{"formula": "PtGaAlO5", "sg": "P-1", "xc": "DFT-r2SCAN", "volume [Å^3/atom]": 9.7}
{"formula": "trigonal TiPtTe₂", "sg": "P3m1", "xc": "r2SCAN+rVV10", "volume [Å^3/atom]": 26.0}
{"formula": "orthorhombic platinum digermanide", "sg": "Pnnm", "case": "spin-paired calculation", "xc": "DFT-r2SCAN", "formation energy per atom [eV per atom]": -0.32}
{"formula": "orthorhombic WZn₂O₄", "sg": "C222₁", "xc": "r2SCAN+U", "magnetic moment [μ_B/atom]": 0.00}
{"formula": "orthorhombic AuCuNiSe", "sg": "Immm", "xc": "r2SCAN+rVV10", "largest atomic magnetic moment [Bohr magnetons]": 1.12, "magnetisation μ0M [T]": 0.00, "spin polarization ratio at the Fermi energy (absolute value) [%]": 0.00}
{"formula": "cubic GeV₄S₈", "sg": "F4̄3m", "case": "double counting: fixed, bands: r2scan, kelvin: 600", "xc": "r2SCAN+DMFT at 600 K with a fixed double counting", "smaller of the magnetic-ion shares of the valence and conduction band edge states in DMFT, taken as 0 when no gap exists or a wide band sets it [%]": 0.00}
{"formula": "monoclinic NbTa₃Cu₂O₁₁", "sg": "C2/c", "xc": "DFT-r2SCAN", "formation energy per atom [eV per atom]": -2.56}
{"formula": "MgGa2SiAs4", "sg": "I-42m", "xc": "DFT-r2SCAN", "volume [Å^3/atom]": 23.1}
{"formula": "tetragonal WBi₂O₇", "sg": "I4mm", "xc": "r2SCAN+rVV10", "volume [Å^3/atom]": 16.6}
{"formula": "monoclinic iron dioxide", "sg": "C2/m", "xc": "DFT-r2SCAN", "remark": "the magnetic order is undecided", "largest atomic magnetic moment [Bohr magnetons]": 2.89, "magnetisation μ0M [T]": 0.00}
{"formula": "cubic Ti₃MgB", "sg": "Pm3̄m", "xc": "DFT-r2SCAN", "magnetic moment [μ_B/atom]": 0.00}
{"formula": "rhombohedral TcMnO₃", "sg": "R3c", "xc": "r2SCAN+U", "crystal density [g/cc]": 6.03}
{"formula": "monoclinic NiKP₂O₇", "sg": "P2₁/c", "xc": "DFT-r2SCAN", "volume [Å^3/atom]": 12.6}
{"formula": "cubic VMgO₂", "sg": "Fd3̄m", "xc": "DFT-r2SCAN", "shear modulus of elasticity [GPa]": 116, "elastic modulus [GPa]": 286}
{"formula": "Mg4BAsSe4", "sg": "Cmc21", "xc": "r2SCAN+rVV10", "crystal density [g/cc]": 4.35, "energy above the convex hull of competing phases [meV atom⁻¹]": 70, "energy of cohesion [eV per atom]": 3.88}
{"formula": "(110)-oriented tetragonal NbRhO₄ surface", "sg": "P4̄2₁m", "xc": "DFT-r2SCAN", "IE (semilocal DFT) [eV]": 6.39, "electron affinity Eea calculated with a semilocal XC functional [eV]": 4.94}
{"formula": "orthorhombic CoIBr", "sg": "I2₁2₁2₁", "xc": "DFT-HSE06", "calculated VBM–CBM gap [eV]": 3.23}
{"formula": "tetragonal ZnPd₄Co₄", "sg": "I4/mmm", "xc": "DFT-r2SCAN", "remark": "the magnetic order is undecided", "largest atomic magnetic moment [Bohr magnetons]": 2.13, "magnetisation μ0M [T]": 0.00, "spin polarization ratio at the Fermi energy (absolute value) [%]": 0.00, "energy advantage of parallel spin alignment over the best alternative arrangement [meV per magnetic atom]": 0.0}
{"formula": "orthorhombic VAsO₄", "sg": "Pnma", "xc": "r2SCAN+U", "volume [Å^3/atom]": 11.8}
{"formula": "tetragonal InTlPm₂Li₄", "sg": "P4/mmm", "xc": "r2SCAN+rVV10", "bulk modulus K [GPa]": 46}
{"formula": "triclinic FeCoMg₃S₅", "sg": "P1", "xc": "DFT-r2SCAN", "formation energy per atom [eV per atom]": -1.15}
{"formula": "orthorhombic RhCa₂Si", "sg": "Pmc2₁", "xc": "DFT-r2SCAN", "crystal density [g/cc]": 3.65, "energy above the convex hull of competing phases [meV atom⁻¹]": 65, "energy of cohesion [eV per atom]": 4.21, "DOS(EF) [per eV per atom]": 0.52}
{"formula": "monoclinic Cs₃SiSe₃", "sg": "C2/m", "xc": "diffusion Monte Carlo on cohesion (with LDA's fixed nodes, against r2SCAN)", "DMC correction to E_coh [eV per atom]": 0.05}
{"formula": "tetragonal RhCo₄", "sg": "I4/m", "xc": "DFT-r2SCAN", "shear modulus of elasticity [GPa]": 97, "elastic modulus [GPa]": 252}
{"formula": "rhombohedral CaBa₂C₆O₆N₆", "sg": "R3̄", "xc": "diffusion Monte Carlo on cohesion (with LDA's fixed nodes)", "E_coh (DMC) [eV per atom]": 5.99}
{"formula": "tetragonal Ga₄CoCr", "sg": "P4/mmm", "xc": "DFT-r2SCAN", "volume [Å^3/atom]": 15.0}
{"formula": "Ba2HgIrO6", "sg": "Fm-3m", "xc": "r2SCAN+rVV10", "volume [Å^3/atom]": 14.8}
{"formula": "SrInN", "sg": "Cmcm", "case": "no spin", "xc": "DFT-r2SCAN", "formation energy per atom [eV per atom]": -0.64}
{"formula": "Nb4Tc2O15", "sg": "C2/c", "case": "no spin", "xc": "DFT-r2SCAN", "crystal density [g/cc]": 5.44, "energy of cohesion [eV per atom]": 6.24, "DOS(EF) [per eV per atom]": 0.348}
{"formula": "2H-barium manganite", "sg": "P6₃/mmc", "case": "double counting: following, bands: pbesol, kelvin: 600", "xc": "PBEsol+DMFT at 600 K", "smaller of the magnetic-ion shares of the valence and conduction band edge states in DMFT, taken as 0 when no gap exists or a wide band sets it [%]": 59}
{"formula": "monoclinic AlP₃O₆N₂", "sg": "C2", "xc": "r2SCAN+rVV10", "shear modulus of elasticity [GPa]": 46, "elastic modulus [GPa]": 93}
{"formula": "BaZrO3", "sg": "I4/mcm", "xc": "DFT-HSE06", "calculated VBM–CBM gap [eV]": 4.70, "measured": "BaZrO3 (cubic perovskite, Pm-3m): band gap 5.3 eV"}